DFT results

1. amorphous SiO2 with 4.1 OH per nm², reaction O-[C3H9Si]* + SiH2I2 → O-SiH2I* + [C3H9Si]I at a full inhibitor layer of (dimethylamino)trimethylsilane (bound by SiMe3(NMe2) + H* → SiC3H9* + C2H7N; 2.8 per nm²), less one molecule per cell,, 1.45 nm² cell: r²SCAN+rVV10 (remark: one patch of a glass that a learned potential made; the slab has a lower form) TS Si···I distance, shorter reacting contact 2.79 Å, longer reacting Si-I distance at the transition state 3.12 Å, TS Si···O distance, shorter reacting contact 1.80 Å, longer reacting Si-O distance at the transition state 2.21 Å